formula & symmetry & case & functional & remark & result \\
\hline
hexagonal Bi$_2$ZrTi$_3$P$_2$ & P$\bar{6}$m2 & P3m1 atomic arrangement with 23% mixed pairs & HSE06 & - & calculated band gap 0.00 eV \\
MnSiN2 & R-3m & - & SevenNet-l3i5 (machine-learned potential) & not the ground state; doubtful: it relaxed to a cell whose proportions differ from the given one's by over 8% & formation energy from the elements -0.10 eV per atom \\
LiN3 & R-3m & - & SCAN+rVV10 & - & volume per atom 10.5 A^3/atom \\
rhombohedral Ni$_2$Te$_3$ & R$\bar{3}$m & external pressure of 4.5 GPa & r2SCAN+rVV10 & - & volume per atom 20.1 A^3/atom \\
monoclinic Pb$_2$BaCs$_2$Te$_4$ & C2/m & - & r2SCAN & - & volume per atom 45.0 A^3/atom \\
tetragonal GaLa$_3$ & P4/mmm & - & HSE06 & doubtful: it relaxed to a cell whose proportions differ from the given one's by over 8% & lowest q = 0 optical phonon frequency ν$_{opt}$ (minus sign if imaginary) 53.61 cm^-1 \\
orthorhombic Al$_2$Ga$_2$AsSb$_3$ & Fmm2 & ordered, space group Amm2 & HSE06 & - & density 4.791 g cm⁻³; ⟨d$_{NN}$⟩ 2.550 angstrom; lattice parameter a 8.538 angstrom; cell length b 8.538 angstrom; lattice constant c 12.05 angstrom \\
tetragonal Bi$_2$Sr$_5$OTe & P4/mmm & - & PBEsol & - & lowest q = 0 optical phonon frequency ν$_{opt}$ (minus sign if imaginary) 35.85 cm^-1 \\
Ce2ZnNiN & P4/mmm & - & r2SCAN & without LO-TO splitting & maximum zone-center phonon frequency (no LO-TO splitting) 591 cm^-1 \\
B2 ZnCu & - & (111) in-plane biaxial strain of +1.5% & PET-OMAD-S (machine-learned potential) & without LO-TO splitting & maximum zone-center phonon frequency (no LO-TO splitting) 209 cm^-1 \\
tetragonal Pt$_3$SrB & P4mm & in the unit cell of CaPt$_3$B & r2SCAN & - & C33 273.0 GPa; C44 47.45 GPa; Poisson's ratio from the Hill-averaged bulk and shear moduli 0.365; polycrystalline longitudinal sound velocity 4.418 km s⁻¹; shear sound speed (polycrystalline) 2.038 km s⁻¹; Debye temperature (elastic) 273.0 K \\
rhombohedral HfPbS$_3$ & R$\bar{3}$c & - & RPA@r2SCAN & - & total-energy difference E − E_Pm$\bar{3}$m -156.7 meV atom⁻¹ \\
rhombohedral Al$_2$Sr$_3$O$_6$ & R$\bar{3}$c & - & MACE-MPA-0 (machine-learned potential) & without LO-TO splitting & maximum zone-center phonon frequency (no LO-TO splitting) 860 cm^-1 \\
monoclinic AuRbTeSe$_2$ & C2/c & - & PBEsol & - & calculated band gap 0.53 eV \\
tetragonal Tb$_2$Ba$_3$O$_5$Cl$_2$ & I4/mmm & (110) in-plane biaxial strain of +1.2% & HSE06 & doubtful: the k-points may have missed a band edge, or a crossing of bands & calculated band gap 3.59 eV \\
hexagonal Ga$_2$Mo & P6$_2$22 & (0001) in-plane biaxial strain of +0.75% & PET-OMat-S (machine-learned potential) & - & strain energy E$_s$ 1.706 meV atom⁻¹; mean biaxial stress (tension positive) 2.003 GPa \\
rhombohedral Sn$_3$In$_2$Pd$_3$ & R$\bar{3}$m & - & r2SCAN & - & formation energy from the elements -0.14 eV per atom \\
RuCo2NiIrAl5 & Amm2 & - & HSE06 & - & volume per atom 12.4 A^3/atom \\
PtN2 & Pa-3 & +0.8% biaxial strain in the (001) plane & PBEsol & - & volume per atom 9.3 A^3/atom \\
low cristobalite (SiO$_2$) & - & - & PBEsol & - & hole effective mass m$_h$* harmonically averaged over directions 1.786 m0 \\
InSeO3F & P-1 & - & MS-B86bl & - & electron effective mass m* 0.78 m0 \\
orthorhombic MgSn$_2$O$_3$ & Pmn2$_1$ & - & LAK & - & hole effective mass m$_h$* harmonically averaged over directions 0.553 m0; median energy of optical transitions 4.347 eV \\
monoclinic SnTi$_2$Pb$_3$O$_9$ & Cm & -4.5% [001] uniaxial strain & PBEsol & - & volume per atom 12.6 A^3/atom \\
huanzalaite (WMgO$_4$) & - & - & SCAN & - & electron effective mass m* 2.22 m0 \\